DFT results

An O atom (bonded to 2 In and 1 Ga at 1.82 to 2.11 Å) (the higher in coupling of 2 such) in low-density a-InGaZnO4 (ρ = 4.75 g/cm³) (defect-free, quenched sample 5) was studied in LAK on r2SCAN geometries (remark: such values missed their lab check; a learned potential made the glass), where its NQCC C_Q for ¹⁷O equals 4.69 MHz.